HSEsol predicts that Rb2ZrCl6 (R-3, No. 148) (under biaxial strain of +3.6% in the (11-20) plane, other dimensions fixed) (remark: doubtful: a control may not isolate what it is meant to, or may not be quite as described) has a calculated smallest direct gap of 4.824 eV.